## tetragonal Ni1 Pd1 Sc1 Si3 (I4/mmm, tetragonal)
r2SCAN results
NN Ni–Si separation: 2.20 Å
NN Pd–Si separation: 2.46 Å
NN Sc–Si separation: 2.91 Å

## half-Heusler HfNiPb
r2SCAN results
E_f: -0.40 eV atom⁻¹

## tetragonal Cu2 In1 Mg2 Sc5 (P4/mbm, tetragonal)
r2SCAN results
E_f: -0.19 eV atom⁻¹

## trigonal Al5 Ga1 (P-3m1, trigonal)
r2SCAN results
average interband dielectric loss factor ε″ over the 800–2500 nm band: 60

## monoclinic Li2 S4 Si1 Sn1 (Cm, monoclinic), 119Sn Mössbauer parameters
r2SCAN results
isomer shift at Sn nuclei (CaSnO3 or SnO2 standard): 3.69 mm/s
electric quadrupole splitting at the tin nucleus: 1.01 mm/s
electric field gradient Vzz at Sn: -12.1 ×10²¹ V/m²
EFG asymmetry parameter η at the Sn site: 0.11

## orthorhombic Ag1 S4 Y1 Zr1 (Imma, orthorhombic)
r2SCAN results
electron mass parallel to the b-axis: 0.35 m₀
me* along a: 0.38 m₀
electron effective mass along the c axis: 0.78 m₀

## monoclinic Cr2 Te4 Zr1 (C2/m, monoclinic)
HSE06 results
theoretical energy gap: 0.00 eV

## Ba2Cu(AsO4)2 (P-1)
r2SCAN results
effective mass of holes at an angle of 8° to [011]: 25 m₀
hole effective mass mh* at 11° from the (100) normal: 27 m₀